Simulation summary

We ran r²SCAN+rVV10 on a free-standing (112) film of 8 cation layers cut from tetragonal (P42/nmc) HfO2 (indexed on a 3.6 × 3.6 × 5.2 Å cell, with 3 × (O replaced by 2 F) on each face per 36 Å² cell) (remark: not checked against measurements; it may have no barrier to the lower form; only metastable) and found that its mean bond length of F bound to 1 cation (at the face with the lower vacuum level) is 1.88 Å, its mean Bader charge of F bound to 1 cation (at the face with the lower vacuum level) is -0.64 e, its mean bond length of F bound to 2 cations (at the face with the lower vacuum level) is 2.12 Å, its mean Bader charge of F bound to 2 cations (at the face with the lower vacuum level) is -0.74 e, its mean bond length of F bound to 3 cations (at the face with the lower vacuum level) is 2.17 Å and its mean Bader charge of F bound to 3 cations (at the face with the lower vacuum level) is -0.77 e.